Calculated properties

1. MgCd<sub>2</sub>O<sub>3</sub> (space group C2/m, monoclinic): HSEsol computed least direct gap 2.09 eV, computed band gap with spin-orbit coupling 1.87 eV, density 7.15 g/cm³, energy above competing phases 55 meV/atom
2. Zn<sub>5</sub>SbO<sub>7</sub>F (space group Imm2, orthorhombic): HSE06 computed least direct gap 3.11 eV, density 6.04 g/cm³, energy above competing phases 17 meV/atom
3. VReO<sub>6</sub> (space group P1, triclinic), spin polarisation off: r2SCAN+U computed least direct gap 2.20 eV
4. Rb<sub>2</sub>K<sub>4</sub>Mg<sub>3</sub>Si<sub>3</sub>Te<sub>6</sub>Se<sub>6</sub> (space group C2, monoclinic): HSE06 computed least direct gap 2.92 eV, computed band gap with spin-orbit coupling 2.71 eV
5. BaSr<sub>3</sub>Te<sub>2</sub>Se<sub>2</sub> (space group R-3m, rhombohedral): HSE06 computed least direct gap 3.09 eV
6. Na2CdSnSe4 (space group I-4): HSE06 computed least direct gap 2.26 eV
7. Cu<sub>2</sub>FeInSe<sub>4</sub> (space group I-42m, tetragonal): HSE06 computed least direct gap 1.22 eV
8. Ca<sub>2</sub>Si<sub>3</sub>O<sub>8</sub> (space group P2<sub>1</sub>/c, monoclinic): HSE06 computed least direct gap 6.22 eV, density 2.67 g/cm³, energy above competing phases 67 meV/atom